When HfTe2Tl (P-3m1, trigonal) is calculated with r2SCAN+rVV10, the plasma frequency along a is 4.01 eV, the plasma frequency along b is 4.01 eV, the plasma frequency along c is 3.19 eV and the highest plasma frequency of any direction is 4.01 eV.
When TlSe-type InGaTe2 (I4/mcm) is calculated with r2SCAN+rVV10, the plasma frequency along a is 0.66 eV, the plasma frequency along b is 0.66 eV, the plasma frequency along c is 0.39 eV and the highest plasma frequency of any direction is 0.66 eV.
When HfTa2Te6 (C2/m) is calculated with r2SCAN+rVV10, the plasma frequency along a is 2.08 eV, the plasma frequency along b is 2.69 eV, the plasma frequency along c is 0.78 eV and the highest plasma frequency of any direction is 2.69 eV.
We ran r2SCAN+rVV10 on Ni2PdS4 (Imma, orthorhombic) and found that its plasma frequency along a is 2.36 eV, its plasma frequency along b is 2.68 eV, its plasma frequency along c is 2.51 eV and its highest plasma frequency of any direction is 2.68 eV.
When shandite-type Pb2Rh3S2 is calculated with r2SCAN+rVV10, the plasma frequency along a is 2.85 eV, the plasma frequency along b is 2.85 eV, the plasma frequency along c is 2.79 eV and the highest plasma frequency of any direction is 2.85 eV.
When NiSnZn (F-43m, cubic) is calculated with r2SCAN+rVV10, the plasma frequency along a is 8.10 eV, the plasma frequency along b is 8.10 eV, the plasma frequency along c is 8.10 eV and the highest plasma frequency of any direction is 8.10 eV.
When LiZr3Te6 (P-3m1) is calculated with r2SCAN+rVV10, the plasma frequency along a is 3.04 eV, the plasma frequency along b is 3.04 eV, the plasma frequency along c is 0.71 eV and the highest plasma frequency of any direction is 3.04 eV.
When Br6Cs2MgTl (Fm-3m, cubic) is calculated with r2SCAN+rVV10, the plasma frequency along a is 1.61 eV, the plasma frequency along b is 1.61 eV, the plasma frequency along c is 1.61 eV and the highest plasma frequency of any direction is 1.61 eV.
When titanium monosulphide (P-6m2, hexagonal) is calculated with r2SCAN+rVV10, the plasma frequency along a is 1.27 eV, the plasma frequency along b is 1.27 eV, the plasma frequency along c is 1.41 eV and the highest plasma frequency of any direction is 1.41 eV.
We ran r2SCAN+rVV10 on LiSb4Se7 (P-3m1) and found that its plasma frequency along a is 1.92 eV, its plasma frequency along b is 1.92 eV, its plasma frequency along c is 0.96 eV and its highest plasma frequency of any direction is 1.92 eV.
When LiSe4Ta2 (P-3m1, trigonal) is calculated with r2SCAN+rVV10, the plasma frequency along a is 3.02 eV, the plasma frequency along b is 3.02 eV, the plasma frequency along c is 0.83 eV and the highest plasma frequency of any direction is 3.02 eV.
When Hf5Te4 (I4/m, tetragonal) is calculated with r2SCAN+rVV10, the plasma frequency along a is 2.66 eV, the plasma frequency along b is 2.66 eV, the plasma frequency along c is 2.73 eV and the highest plasma frequency of any direction is 2.73 eV.
We ran r2SCAN+rVV10 on GaLi3Mg4 (R-3m, rhombohedral) and found that its plasma frequency along a is 5.76 eV, its plasma frequency along b is 5.76 eV, its plasma frequency along c is 5.52 eV and its highest plasma frequency of any direction is 5.76 eV.
We ran r2SCAN+rVV10 on LiSe4Sn3 (I4/mmm, tetragonal) and found that its plasma frequency along a is 3.83 eV, its plasma frequency along b is 3.83 eV, its plasma frequency along c is 2.53 eV and its highest plasma frequency of any direction is 3.83 eV.
We ran r2SCAN+rVV10 on Bi4GaTe7 (P-3m1, trigonal) and found that its plasma frequency along a is 1.26 eV, its plasma frequency along b is 1.26 eV, its plasma frequency along c is 0.95 eV and its highest plasma frequency of any direction is 1.26 eV.
We ran r2SCAN+rVV10 on Au4In3Sn (Pmm2) and found that its plasma frequency along a is 7.15 eV, its plasma frequency along b is 7.30 eV, its plasma frequency along c is 5.93 eV and its highest plasma frequency of any direction is 7.30 eV.